Computed values

- Si$_{3}$H$_{8}$(ads) → SiH$_{3}$SiHSiH$_{3}$(ads) + H(ads) on C54 TiSi$_{2}$(111) (Si termination, CH$_{3}$CH(CH$_{3}$)O precoverage 4.4 nm⁻²), 1.36 nm² cell: r²SCAN+rVV10//rev-vdW-DF2 (remark: the same calculation in rev-vdW-DF2 missed its lab check on clean surfaces' barriers; the layer has a lower arrangement that the search missed; the surface itself rearranges; counts from the reactant's rearranged layer; the top may be too high, as its layer is in a higher form than the reactant's; the search may have missed a lower arrangement of the layer) energy of the transition state relative to the gas-phase reactant 1.50 eV
- reaction Rh(CH2CHCH2)(CO)2* → Rh(CH2CHCH2)(CO)* + CO* on Si-terminated MnP-type RhSi(011) (axes b < a < c) precovered with 3.8 CH2CHCH2 per nm², 1.58 nm² cell: optB88-vdW//rev-vdW-DF2 (remark: the same calculation in rev-vdW-DF2 missed its lab check on clean surfaces' barriers; the layer has a lower arrangement that the search missed; the layer rearranges into a higher form than its reference, and a lower one may exist; any barrier to entering the layer is left out) energy of the transition state relative to the gas-phase reactant -1.28 eV
- the reaction Ru(EtCp)2* → Ru(EtCp)* + (EtCp)* on Ru(10-15) precovered with 5.9 O per nm², 1.69 nm² cell: r²SCAN+rVV10//rev-vdW-DF2 (remark: the same calculation in rev-vdW-DF2 missed its lab check on clean surfaces' barriers; the layer rearranges into a higher form than its reference, and a lower one may exist; the search may have missed a lower arrangement of the layer) energy of the transition state relative to the gas-phase reactant -1.80 eV, energy of the transition state less that on the clean surface, both relative to the gas 1.77 eV
- fragmentation of adsorbed MoBr$_{4}$ into adsorbed MoBr$_{3}$ and one bromine adatom on the Si-terminated (112) face of tetragonal MoSi$_{2}$ with silicon predeposited at an areal density of 16.9 atoms/nm², 1.24 nm² cell: rev-vdW-DF2 (remark: this method missed its lab check on clean surfaces' barriers; the layer has a lower arrangement that the search missed; the saddle has no imaginary mode on a rigid slab; the surface itself rearranges; counts from the reactant's rearranged layer) energy of the transition state relative to the gas-phase reactant -2.91 eV
- surface reaction H$_{2}$O_ads → OH_ads + H_ads on Rh(211) with 2.8 × 10¹⁴ cm⁻² of preadsorbed CH$_{2}$CHCH$_{2}$, 1.07 nm² cell: rev-vdW-DF2 (remark: this method missed its lab check on clean surfaces' barriers; any barrier to entering the layer is left out) energy of the transition state relative to the gas-phase reactant 0.26 eV
- reaction Al(CH3)2Cl* → Al(CH3)Cl* + CH3* on Al-terminated γ-TiAl(110) precovered with 17.5 Al per nm², 1.37 nm² cell: RPBE//rev-vdW-DF2 (remark: the barrier may be too high, as the path starts above the reactants' lowest state) energy of the transition state relative to the gas-phase reactant 0.27 eV, energy of the transition state less that on the clean surface, both relative to the gas 0.69 eV
- the reaction SiH2I2* → SiH2I* + I* on Si-terminated IrSi(011) (axes b < a < c) precovered with 19.1 Ir per nm², 1.57 nm² cell: RPBE//rev-vdW-DF2 (remark: the surface itself rearranges; the saddle is mainly another motion than the bond's breaking) energy of the transition state relative to the gas-phase reactant -0.11 eV
- dissociation of adsorbed AlH(CH$_{3}$)$_{2}$ into adsorbed Al(CH$_{3}$)$_{2}$ and H on CH$_{3}$-precovered Al/Rh-terminated RhAl(110) (7.9 CH$_{3}$/nm²), 1.01 nm² cell: rev-vdW-DF2 (remark: this method missed its lab check on clean surfaces' barriers; the surface itself rearranges; the layer rearranges into a higher form than its reference, and a lower one may exist; any barrier to entering the layer is left out) energy of the transition state relative to the gas-phase reactant -0.22 eV
- the reaction SiF3CH3* → SiF2CH3* + F* on Si-terminated Mo5Si3(110): RPBE//rev-vdW-DF2 energy of the transition state relative to the gas-phase reactant 1.37 eV
- the reaction AlH(CH3)2* → AlH(CH3)* + CH3* on Al-terminated RuAl(100) precovered with 2.5 (EtCp) per nm², 1.61 nm² cell: optB88-vdW//rev-vdW-DF2 (remark: the same calculation in rev-vdW-DF2 missed its lab check on clean surfaces' barriers; the barrier may be too high, as the path starts above the reactants' lowest state; the layer rearranges into a higher form than its reference, and a lower one may exist; the search may have missed a lower arrangement of the layer; the barrier may be too low, as DFT didn't follow the whole path) energy of the transition state relative to the gas-phase reactant 0.24 eV
- reaction Ni(iPr-amd)2* → Ni(CH$_{3}$CH(CH$_{3}$)NC(CH$_{3}$)NC(CH$_{3}$)CH$_{3}$)(iPr-amd)* + H* on Al/Ni-terminated NiAl(110) precovered with 1.8 CH$_{3}$CH(CH$_{2}$)CH$_{3}$ per nm², 1.64 nm² cell, iPr-amd: N,N'-diisopropylacetamidinate: optB88-vdW//rev-vdW-DF2 (remark: the same calculation in rev-vdW-DF2 missed its lab check on clean surfaces' barriers; any barrier to entering the layer is left out) energy of the transition state relative to the gas-phase reactant -1.02 eV
- bromine transfer from adsorbed SiBrI$_{3}$ to the Si-terminated HfSi(210) surface (b < c < a setting) to form adsorbed SiI$_{3}$: r²SCAN+rVV10//rev-vdW-DF2 (remark: the same calculation in rev-vdW-DF2 missed its lab check; it probably has a faster way to split; a reactant or product has no intact minimum) energy of the transition state relative to the gas-phase reactant -3.08 eV
- reaction Ir(MeCp)(cod)* → Ir(cyclo[C(CH2)CHCHCHCH])(cod)* + H* on Ir(111) precovered with 5.6 CO per nm², 1.61 nm² cell, cod: 1,5-cyclooctadiene: r²SCAN+rVV10//rev-vdW-DF2 (remark: the same calculation in rev-vdW-DF2 missed its lab check on clean surfaces' barriers; any barrier to entering the layer is left out) energy of the transition state relative to the gas-phase reactant -0.79 eV
- F–H bond cleavage in HF* on Si-terminated tetragonal WSi$_{2}$(112) precovered to 16.9 F per nm², 1.24 nm² cell: rev-vdW-DF2 (remark: this method missed its lab check on clean surfaces' barriers; the layer has a lower arrangement that the search missed; the surface itself rearranges; may include a further rebuilding of the surface) energy of the transition state relative to the gas-phase reactant 0.66 eV, energy of the transition state less that on the clean surface, both relative to the gas 0.57 eV
- the reaction CH3OH* → CH3O* + H* on Mo(321) precovered with 3.6 N(CH3)2 per nm², 1.11 nm² cell: rev-vdW-DF2 (remark: this method missed its lab check on clean surfaces' barriers; any barrier to entering the layer is left out) energy of the transition state relative to the gas-phase reactant -0.16 eV
- reaction PtCl2(CO)2* → PtCl(CO)2* + Cl* on Si-terminated PtSi(011) (axes b < a < c) precovered with 3.8 CH3 per nm², 1.58 nm² cell: RPBE//rev-vdW-DF2 (remark: only an estimate, as no saddle converged; further bonds break past the saddle) energy of the transition state relative to the gas-phase reactant 0.05 eV